Calculated properties

When KAsO2 (Pbcm, orthorhombic) is calculated with r²SCAN shifted to the HSE06 gap, the energy at which direct absorption first reaches 1 per micrometre is 5.21 eV, the theoretical onset energy in excess of the band gap Eg is 0.08 eV, the energy at which direct absorption first reaches 10 per micrometre is 5.38 eV, the α_direct at λ = 589 nm is 0.00 per μm and the theoretical maximum power conversion efficiency of a 0.5 μm thick solar cell from direct absorption is 0.0 %.

When Cu2GaCrO4 (P-3m1) is calculated with r²SCAN+U, the hole effective mass mh* in the (001) plane is 2.6 m₀ and the hole mass parallel to the c-axis is 20 m₀.

We ran r²SCAN+rVV10 on C12H24Br2CaN6O7 (C2) and found that its C46 is -2.2 GPa.

We ran r2SCAN meta-GGA on Ce2SnH2 (I4/mmm, tetragonal) and found that its DOS at the Fermi level (SOC included) is 0.23 per eV per atom.

We ran r2SCAN meta-GGA on TiPd3Cu (Cmcm, orthorhombic) and found that its occupation n_3d per Ti atom is 2.7, its EF-referenced center of mass of the occupied Ti 3d partial DOS is -2.70 eV, its occupation n_4d per Pd atom is 9.3, its EF-referenced center of mass of the occupied Pd 4d partial DOS is -3.36 eV, its occupation n_3d per Cu atom is 9.7 and its EF-referenced center of mass of the occupied Cu 3d partial DOS is -2.88 eV.

When LaY3Mo4O14 (P-1, triclinic) is calculated with r²SCAN+U shifted to the HSE06 gap, the theoretical onset energy in excess of the band gap Eg is 0.33 eV, the energy at which direct absorption first reaches 10 per micrometre is 1.98 eV, the α_direct at λ = 589 nm is 10 per μm and the theoretical maximum power conversion efficiency of a 0.5 μm thick solar cell from direct absorption is 20.6 %.

We ran r2SCAN meta-GGA on Mn3Co (P4/mmm, tetragonal) and found that its small-sphere absorption in water over the 400–700 nm range is 10 μm²/μm³ and its small-sphere absorption in water over the 700–1350 nm range is 5.7 μm²/μm³.

We ran r2SCAN meta-GGA on CaInSn (P63/mmc) and found that its atomic volume is 28.7 Å³/atom.

When SrIrAl3 (Imma, orthorhombic) is calculated with r2SCAN meta-GGA, the R(450 nm) is 48 %, the R(550 nm) is 46 %, the R(633 nm) is 49 % and the R(650 nm) is 49 %.

We ran r²SCAN+rVV10 on C11H17N3O3 (Pc, monoclinic) and found that its heat of formation is -0.31 eV per atom.

When ordered Nb2Sn0.5Ge0.5B (P-6m2, hexagonal) is calculated with r2SCAN meta-GGA, the D(EF) is 0.53 per eV per atom.

When Ni5GeTe2 (I4/mmm, tetragonal) is calculated with r²SCAN+rVV10, the ε″ (interband, 0.5 eV) is 36, the ε″ (interband, 0.75 eV) is 41, the ε″ (interband, 1 eV) is 26, the ε″ (interband, 1.25 eV) is 40, the ε″ (interband, 1.5 eV) is 33 and the ε″ (interband, 2 eV) is 21.